Simulation summary

crystal  symmetry  theory  shortest distance from Nb to its first shell of neighbours [Å]  longest distance from Nb to its first shell of neighbours [Å]
TaNbO5  P2/m  r²SCAN  1.923  2.094
NbVO₅  Cm  GGA-PBEsol  1.784  2.197